Task: estimate the transition-state theory on HSE06-D3(BJ)//r2SCAN+rVV10 result for the reaction O-H* + Ir(acac)3 → O-Ir(acac)2* + Hacac (Ir(acac)3 = tris(acetylacetonato)iridium) at a full inhibitor layer of (dimethylamino)trimethylsilane (bound by SiMe3(NMe2) + H* → SiC3H9* + C2H7N; 2.8 per nm²), less one molecule per cell, on amorphous SiO2 with 4.1×10¹⁴ OH/cm² (1.45 nm² slab cell, gas phase at 10 Pa) (remark: not checked against measurements; one patch of a glass that a learned potential made; the slab has a lower form; with estimated vibrations).
Answer: Ea for desorption of the gaseous product (Arrhenius, 250 °C) 0.75 eV and base-10 logarithm of the product desorption rate constant in s⁻¹ at 250 °C 10.6

Q: What does rev-vdW-DF2 give for Mo(OH)F4* dissociation to MoOF4* + H* at the (110) surface of molybdenum (remark: this method puts whole depositions too far uphill)?
A: The ΔE_rxn (species adsorbed separately) is -0.71 eV.

Task: estimate the optB86b-vdW result for a vertical stack of 4 WS2 monolayers in the order AbA/CaC/AcA/CbC (stacking listed bottom to top, anions in uppercase) (remark: not checked against measurements).
Answer: valence band edge referenced to the upper vacuum level -5.402 eV and CBM vs. vacuum (top surface) -4.255 eV

Q: What does rev-vdW-DF2 give for an ordered monolayer of the thiol C6H5F9S (R-SH → RS* + H*, R = 1H,1H,2H,2H-perfluorohexyl, H* on a surface anion) on pristine (111) face of Cu2O (coverage 3.23 molecules nm⁻², 1 per surface cell) (remark: this kind of calculation missed its lab check; such changes were mostly too negative; a non-stoichiometric surface may be more stable; includes a rearrangement of the surface)?
A: The vacuum level shift ΔE_vac on coating, excluding band bending is -0.63 eV.